Simulation summary

We ran DFT (r2SCAN) on F solute at the (11-22)[1-100] symmetrical tilt grain boundary in hcp Ru (one solute atom per 0.95 nm²) (remark: not checked against measurements; the host has moments that may be an artifact) and found that its ΔE_seg,FS from substitutional bulk Ru, solute in as-cleaved position, negative if bound is -4.84 eV.